First-principles data

[vdW-DF-C09] WMoN2 in P-6m2, -2.4% biaxial strain in the (0001) plane: computed band gap = 0.00 eV
[LDA] Ga4Ag3 in I4/mmm, no. 139: density of states within about 0.2 eV of the Fermi level = 0.275 states/eV per atom
[r²SCAN] In3Au2Pd in Cmmm, no. 65, -3% biaxial strain in the (100) plane, other dimensions held (remark: doubtful): density of states within about 0.4 eV of the Fermi level = 0.337 states/eV per atom, energy relative to the unstrained cell = 23.20 meV/atom
[optB88-vdW] WN in P6_3mc, no. 186, +4.5% biaxial strain in the (0001) plane: density of states within about 0.2 eV of the Fermi level = 0.766 states/eV per atom, mean Fermi velocity = 3.437 10⁵ m/s
[PBE] WCdMg2Te6 in I4/m, no. 87 (remark: doubtful: it includes the strain energy of another functional's geometry): energy relative to the Imm2 structure = 164.1 meV/atom
[r²SCAN] cinnabar-type HgO: computed band gap = 1.40 eV; vs measured: HgO (Pnma): band gap 2.21 eV (300 K)
[PBE] CoNiRu in Imm2, no. 44: volume = 11.7 Å³/atom
[PBE] Zn4SnO5 in R3m, no. 160: volume = 13.6 Å³/atom